Simulation summary

1. GaInO<sub>4</sub>Zn [No. 10], Vac<sub>In</sub>-H<sub>i</sub> associate, Ga and Zn ordered in rows, charge -2, on the In site with 6 O at 2.15 to 2.21 Å, atom: O with 1 Zn at 1.89 Å and 2 In at 2.06 Å, 2.4 Å from the defect: PBEsol ΔSCF on r2SCAN geometries (remark: such values missed their lab check) O 1s binding energy shift with respect to the corresponding site in the pristine bulk -1.52 eV, O 1s binding energy minus its site-averaged value in the defect-free lattice -1.76 eV